Computed values

MgNiGa5 (P4/mmm, #123) by DFT (r2SCAN) => energy of formation -0.15 eV/atom
ThCoP (I41md, #109) by DFT (r2SCAN) => energy of formation -1.11 eV/atom